First-principles data

crystal  symmetry  functional  electron density of states mass [m_e]  effective density of conduction states at 300 K [per cm³]  distance to the next conduction band [eV]  hole mass [m_e]  hole density of states mass [m_e]  effective density of valence states at 300 K [per cm³]
Li2CaGeO4  I-42m  r²SCAN  0.49  8.6e+18  1.84  2.9  2.7  1.1e+20